Task: estimate the rev-vdW-DF2 result for the reaction Ni(acac)2* → Ni(CH3C(O)CC(CH3)O)(acac)* + H* on Al/Ni-terminated NiAl(110) precovered with 1.2 acac per nm² (1.64 nm² cell, acac: acetylacetonate) (remark: the barrier may be far too high, as the path may not begin at the reactant's lowest pose).
Answer: ΔZPE‡ (forward) -0.12 eV

Q: What does LAK on r²SCAN geometries give for an In atom (bonded to 5 O; 3.95 Å from the defect) at interstitial H (charge -1; as a hydroxyl; nearest metals Zn at 2.5 Å, In at 2.6 Å, In at 2.8 Å, Zn at 2.8 Å and In at 3.5 Å) in amorphous In-Zn oxide (In:Zn = 1:1) (remark: such values missed their lab check, which had only other elements; a learned potential made the glass; it may ionize in a larger cell; metals trap two of the electrons, and in HSE06 such forms are almost never as stable as charge +1; includes a lasting rearrangement of the glass)?
A: The ¹¹⁵In NQCC (C_Q) is 169 MHz.

Task: estimate the r²SCAN+rVV10 result for the reaction N-H* + SiH2(NEt2)2 → N-SiH2(NEt2)* + HNEt2 (first ligand exchange) on α-cristobalite SiO₂(101) functionalized with 4.9 NH₂ groups per square nanometer (simulation cell of area 1.63 nm²) (remark: the surface is metastable, as it has a lower form).
Answer: vacuum-aligned highest occupied eigenvalue of the initial slab -5.93 eV, pre-reaction slab LUMO (vs. vacuum) -0.50 eV, E_HOMO (slab, vs. vacuum, after reaction, any gas product removed) -4.96 eV and lowest unoccupied energy level of the product slab with respect to vacuum, without any gaseous by-product -0.55 eV

Task: estimate the PBEsol result for Sc at the Σ17 (410)[001] symmetric tilt grain boundary in fcc Cu (1.26 solute atoms per nm²) (remark: the same calculation in r2SCAN missed its lab check).
Answer: segregation energy at the most favorable segregation site, referenced to the lowest-energy bulk Cu site (negative means segregation is favorable) -1.49 eV

Q: What does rev-vdW-DF2 give for the band of the O-H stretch of OH bonded to two Ir (one mode per cell) at the reacting site before the step OH* → O* + H* (earlier: OH is adsorbed alone) on clean Ir(111) surface (simulation cell of 1.0 nm²) (remark: not checked against measurements)?
A: The IR intensity per cell with the field normal to the surface is 5.6 km/mol.

Q: What does r²SCAN molecular dynamics give for one impact of a neutral 25 eV Ar atom on hydroxylated m-HfO₂(1̄11) (2.3 terminal + 2.3 bridging OH nm⁻²) after 4.6 nm⁻² OH → F exchanges (incidence normal to the surface, impact site 0.1 Å from the uppermost Hf atom, passing 1.88 Å from F sitting 0.6 Å above the top and 0.10 Å from Hf sitting 0.4 Å below the top, target at 0 K, depths relative to the host's topmost atom, positive down) (remark: the total energy wasn't well conserved; one trajectory, not a mean)?
A: The E_kin,slab(t = 1.2 fs) is 0.00 eV, the E_kin,slab(t = 7.1 fs) is 0.00 eV, the E_kin,slab(t = 13 fs) is 0.00 eV, the E_kin,slab(t = 18.9 fs) is 0.01 eV, the E_kin,slab(t = 24.9 fs) is 0.22 eV and the E_kin,slab(t = 30 fs) is 3.25 eV.

Task: estimate the r2SCAN result for an oxygen–scandium divacancy in C-type O₃Sc₂ (charge -3, on the Sc site with 6 O at 2.12 Å, atom: Sc with 5 O at 2.06 to 2.22 Å, 2.1 Å from the defect) (remark: the vacancy's electrons may be shared out unevenly).
Answer: ground-state partial charge on scandium from Bader analysis 1.63 e and defect-induced change in the Bader charge on scandium -0.44 e

Task: estimate the r²SCAN+rVV10 result for a C atom (in C4H13N2Si; bonded to 3 H and N; one of 4 alike) of the adsorbed product of the step O-H* + SiH(NMe2)3 → O-SiH(NMe2)2* + HNMe2 on hydroxylated α-Al₂O₃(0001) substrate with 5.1 × 10¹⁴ terminal and 5.1 × 10¹⁴ bridging OH groups per cm² (surface coverage 0.73 nm⁻²) (remark: the product may have lower forms).
Answer: C-H bond length (min) 1.09 angstrom, distance from C to its farthest bonded H neighbor 1.10 angstrom, C-N bond distance 1.48 angstrom and height above the topmost non-hydrogen atom of the adsorbate-free surface 1.3 angstrom

Q: What does r²SCAN on HSE06 geometries give for a Tc dopant on a Ge site in rutile GeO₂ in P4₂/mnm (charge 0, spin 3/2, about D2h symmetry, nucleus: O with 3 Ge at 1.87 to 1.92 Å, 3.46 Å from the atom with the most spin, mean of 4 alike)?
A: The ¹⁷O NQCC is 7.89 MHz and the net spin within the atom's Voronoi cell is 0.005 electrons.

Task: estimate the rev-vdW-DF2 result for cyclo[CH(CH2CH3)CH2CH2CH2CH2] adsorbed on Rh(100).
Answer: longest C-C bond length in the adsorbate 1.55 angstrom

Task: estimate the RPBE on rescaled rev-vdW-DF2 geometries result for TiSi₂(131) (C54 structure) with mixed Si/Ti termination and subsurface interstitial O (axes a < b < c, the most weakly bound atom of an adsorbed layer of 5.4 O atoms/nm² (4 per cell), with the others left on the surface, most stable site up to 2.15 Å deep) (remark: the same calculation in rev-vdW-DF2 missed its lab check on pure metals; metastable, as a structure with another adatom moved lies lower).
Answer: energy relative to adsorbed O 1.89 eV

Q: What does HSE06 ΔSCF give for a Si atom (bonded to 5 O at 1.66 to 1.80 Å; 2.6 Å from the defect's centre; 0.5 Å into the amorphous SiO2 from the interface) at an O vacancy (charge +2; 2.0 Å into the amorphous SiO2 from the interface) in a stack of m-HfO₂(001) on a-SiO₂ (remark: atoms' shifts narrowly missed their lab check; one small model of the interface; atoms move off their sites; the frozen core made Si's shifts 12% too large in test molecules)?
A: The Si 2p core-level shift relative to the same atom in the defect-free structure is 0.63 eV.

Task: estimate the HSE06 result for Pd on Ga's site in zinc-blende GaAs in F-43m (net spin 3 μB at charge 0 and 2 μB at charge -1) (remark: the spin is unsure; such barriers missed their lab check, and real ones can be far lower).
Answer: electron capture barrier from Marcus theory (initial charge state 0) 0.67 eV and Marcus barrier for hole capture in charge state -1 0.24 eV

Q: What does PBEsol on rescaled r²SCAN geometries give for a freestanding 1.87 nm thick membrane with (110) surface orientation, made of NTa in Fm3̄m (12 atomic layers thick, [11̄0] transport direction, T = 300 K) (remark: not checked against measurements)?
A: The G_ball/W (ΔEF = -0.2 eV) is 12.9 G₀/nm, the G_ball/W (ΔEF = -0.1 eV) is 13.5 G₀/nm, the G_ball/W (ΔEF = +0.1 eV) is 14.7 G₀/nm and the G_ball/W (ΔEF = +0.2 eV) is 14.8 G₀/nm.

Q: What does LAK on r²SCAN geometries give for an O atom (bonded to 4 In; 2.71 Å from the defect) at an O vacancy holding one H (charge +1; as H on metal; the missing O was bonded to 4 In; nearest metals In at 2.3 Å, In at 2.4 Å, In at 2.5 Å, In at 2.5 Å and In at 3.0 Å) in In₂O₃ (amorphous) (remark: such values missed their lab check; a learned potential made the glass)?
A: The ¹⁷O QCC (C_Q) is 3.91 MHz.

Q: What does G0W0@ωB97X-D3(BJ)//ωB97X-D3(BJ) give for gaseous ZrCl3(NEt2) (name: trichloro(diethylamido)zirconium) (remark: not checked against measurements)?
A: The IE of occupied level 19, numbered from the top with degenerate levels merged is 38.0 eV.

Task: estimate the r²SCAN with HSE06 band edges result for a Re dopant on a Ti site in tausonite (O₃SrTi) (remark: spin-orbit coupling matters here, and is left out; less sure for a partly filled d or f shell; a charge may not be stable; the host's gap is unsure).
Answer: (+3/+2) triple donor level above the valence band 2.08 eV, (+3/+2) triple donor level below the conduction band 1.25 eV, (+2/+1) double donor level above the valence band 2.26 eV and (+2/+1) double donor level below the conduction band 1.07 eV

Q: What does r²SCAN+rVV10 give for tetragonal ZrO₂ (P42/nmc) whose cation sites are 3.12% La and 3.12% Sc and whose O sites are 1.56% vacant for charge compensation (zero stress, one Zr₃₀LaScO₆₃ special quasirandom structure (SQS))?
A: The theoretical density is 6.024 g cm⁻³ and the effective polar phonon wavenumber is 212 1/cm.

Q: What does HSE06 ΔSCF give for an As atom (bonded to 1 Al at 2.50 Å, 1 Ga at 2.53 Å, 1 As at 2.54 Å and 1 In at 2.73 Å; 0.0 Å from the defect's centre; 1.1 Å into the In0.5Ga0.5As from the interface) at an As dangling bond (backed by one Al, one Ga and one In) (charge +1; 1.1 Å into the In0.5Ga0.5As from the interface) in a stack of overlayer of Al₂O₃ on (001)-oriented In₀.₅Ga₀.₅As terminated by arsenic atoms (remark: atoms' shifts narrowly missed their lab check; one small model of the interface; the alloy is an ordered stand-in)?
A: The As 3d core-level shift relative to the same atom in the defect-free structure is 0.42 eV.

Task: estimate the r²SCAN-D4//ωB97X-D3(BJ) result for the gas-phase dissociative ionization e⁻ + TaCl4(Me-amd) → TaCl3(Me-amd)⁺ + Cl + 2 e⁻ (Me-amd: N,N'-dimethylacetamidinato) (remark: not checked against measurements).
Answer: thermochemical onset at 0 K 9.84 eV

Q: What does ωB97M-V/C-PCM//B3LYP-D4 give for the aqueous cleavage of the In-P bond of InCl2(H2O)-PH2 (a cluster model of InP) by HF (3 further explicit waters, etchant at 1 mol/L, a path on which the metal first binds the new group) (remark: this method missed its lab check; the metal has fewer neighbors than in many solids, so may react far more easily than its film; the metal may hold too few waters; ωB97M-V's barriers on metals are below measured ones)?
A: The ΔG‡(25 °C, largest rise from reactants or any earlier minimum) is 53.0 kJ/mol and the per-bond log10 TST rate (rate in s⁻¹) for 1 M etchant at T = 25 °C is 3.5.

Task: estimate the HSE06 result for Ni on Si's site in 3C-SiC in F-43m (3C polytype, charge +1, spin 1/2, about C3v symmetry, nucleus: Ni with 4 C at 1.92 to 1.93 Å, part of the defect and with the most spin) (remark: transition-metal guests' couplings missed their lab check; much of the isotropic part may be the PAW potential's error; the orbital term is left out, and may be large).
Answer: Fermi contact term for ⁶¹Ni 30.4 MHz

Task: estimate the B3LYP-D4/C-PCM result for the intermediate formed in water when OH⁻ cleaves the Si-N bond of Si(NH₂)₂(OH)-NHSiH₃ (cluster model of Si3N4) (2 further explicit waters, etchant at 1 mol/L, associative path; at this point: adduct).
Answer: Si-N bond distance (bond to the leaving group) 1.765 angstrom

Q: What does PBE0-D3(BJ)/SMD//B3LYP-D4 with 12 explicit outer waters give for the aqueous half-reaction [TiCl(OH)3(H2O)2] + H⁺ + e⁻ ⇌ [TiCl(OH)2(H2O)3] (remark: the method's mean absolute error on like measurements is 0.19 V)?
A: The E° vs SHE is -0.10 V.

Task: estimate the r²SCAN with HSE06 band edges result for interstitial Pt in B4C in Cm (remark: a lower state may be missing).
Answer: most positive stable charge state 2 e and lower end of the stable charge-state range -2 e

Task: estimate the PBE0-D3(BJ)/SMD//B3LYP-D4 result for the aqueous cleavage of the Ge-Si bond of GeH2F-SiH3 (a cluster model of SiGe) by water (3 further explicit waters, in pure water, direct path with no adduct) (remark: this method missed its lab check; ωB97M-V's barriers for Ge and SiGe are far above those from measured etch rates).
Answer: ΔG‡(25 °C, largest rise from reactants or any earlier minimum) 156.6 kJ/mol and log10 of the Eyring rate constant per bond (s⁻¹) in pure water at 25 °C -14.6

Q: What does r2SCAN give for the recoil ejection of Br from the surface of bare p(2×2) buckled-dimer (100) surface of silicon modified by adding 3.4 bromine atoms per square nanometer (bromine at the very top of the slab, attached through 1 Br–Si bond, recoiling perpendicularly outward, 0 K, 1.18 nm² cell) (remark: Bader's method divides the host's own bonds unreliably)?
A: The mean Bader charge ⟨q_Si⟩ of its bonding partners before the recoil is 0.56 e.

Task: estimate the r2SCAN result for Clᵢ migration in Si₂W in I4/mmm (highest-energy transition state of 3D migration, Cl with 4 Si and 1 W neighbors, host Si off-site).
Answer: vibrational quantum of Cl for the lower of two modes orthogonal to the reaction coordinate (rigid host) 31 meV and ħω of Cl (stiffer of two modes perpendicular to the path, fixed host) 56 meV

Q: What does HISS give for a near-interface V_Se in a-Al₂O₃/1L WSe₂ (in monolayer WSe₂, 1.6 Å from interface 1, coordinated by 3 W) (remark: one site in one model; includes a wider rearrangement of the stack; the same calculation in HSE06 missed its lab check)?
A: The effective correlation energy U (negative for negative-U behavior), charge state -1 is 0.77 eV.

Q: What does transition-state theory on RPBE//r²SCAN+rVV10 give for the reaction SiH3Cl(g) → SiH3* + Cl* (dissociative adsorption; SiH3 goes to the Ge rest atom and Cl to the Ge adatom) at an adatom and the nearest rest atom (bare Ge and bare Ge) on clean germanium (111) surface with a 2×2 array of adatoms (surface supercell of 1.66 nm²) (remark: r2SCAN+rVV10 missed its lab check on barriers)?
A: The lg(r/s⁻¹) per free surface site, gas → TS, 1 Torr, 300 °C is -4.7, the lg(r/s⁻¹) per free surface site, gas → TS, 1 Torr, 400 °C is -3.8 and the lg(r/s⁻¹) per free surface site, gas → TS, 1 Torr, 500 °C is -3.0.

Task: estimate the LAK on r²SCAN geometries result for a Ga atom (neighbours O at 1.79, 1.83, 1.86 and 1.90 Å; nearest metal Ga at 2.92 Å; 2.4 Å from the defect) at interstitial H (charge +1; as a hydroxyl; nearest metals Ga at 2.4 Å, Ga at 2.4 Å, Ga at 3.0 Å, Ga at 3.1 Å and In at 3.4 Å) in amorphous indium gallium oxide with an atomic In:Ga ratio of 1:2 (remark: such values missed their lab check; a learned potential made the glass).
Answer: C_Q(⁷¹Ga) -16.1 MHz and ηQ 0.41

Task: estimate the r²SCAN+rVV10//rev-vdW-DF2 result for the reaction WBr5(g) + 5/2 chd(g) → W(s) + 5/2 C6H6(g) + 5 HBr(g) (chd: 1,3-cyclohexadiene) (remark: this method missed its lab check, putting depositions too far uphill).
Answer: ΔEel for the reaction 0.67 eV, free energy of reaction, ΔGr, at 200 °C and a partial pressure of 1 bar for each gas -2.28 eV, free energy of reaction, ΔGr, at 300 °C and a partial pressure of 1 bar for each gas -2.78 eV and free energy of reaction, ΔGr, at 400 °C and a partial pressure of 1 bar for each gas -3.28 eV